Simulation summary

Formula & Space group & experiment & Functional & Formation energy [eV/atom] \\
\hline
ThCrAsN & P4/nmm & - & r2SCAN meta-GGA & -1.3 \\
copper(II) sulphide (CuS) & Fm$\bar{3}$m, no. 225 & CuS (P63/mmc): formation enthalpy -53.1 kJ/mol (298 K) & DFT (PBE) & -0.1 \\
LaPd3O & P4/nmm & - & r2SCAN meta-GGA & -1.3 \\
Co$_3$SCl$_4$ & I2$_1$2$_1$2$_1$, no. 24 & - & r2SCAN+U & -0.9 \\
Zr5NiSn3 & P63/mcm & - & r2SCAN meta-GGA & -0.6 \\
Sr$_3$P$_2$S$_8$ & P$\bar{3}$m1, no. 164 & - & r2SCAN+rVV10 & -1.4 \\
Na$_3$Al$_2$Sn$_2$Bi & Cmcm, no. 63 & - & r2SCAN+rVV10 & -0.2 \\
AuGaBi & Cmce & - & r2SCAN meta-GGA & -0.1 \\
K$_6$Mn$_9$Te$_4$O$_{24}$ & P$\bar{1}$, no. 2 & - & r2SCAN+U & -1.8 \\
LiAl(CN$_2$)$_2$ & C2/c, no. 15 & - & r2SCAN+rVV10 & -0.7 \\
Na$_3$Fe$_2$O$_3$(PO$_4$) & P1, no. 1 & - & DFT (PBE) & -1.8 \\
RbCr$_2$F$_6$ & C2, no. 5 & - & r2SCAN meta-GGA & -3.0 \\
MgGa$_2$ & P6/mmm, no. 191 & MgGa2 (phase not stated): formation enthalpy -34.2 kJ/mol (referred to solid Mg and solid Ga) & r2SCAN meta-GGA & -0.1 \\
CsCl-type thallium monobromide & Pm$\bar{3}$m, no. 221 & formation enthalpy -172.5 kJ/mol (298 K) & r2SCAN meta-GGA & -1.0 \\
TiMn$_4$BeGa$_2$ & R3m, no. 160 & - & r2SCAN meta-GGA & -0.1 \\
RbCH$_4$(HF$_2$) & Cmc2$_1$, no. 36 & - & r2SCAN+D3 & -1.2 \\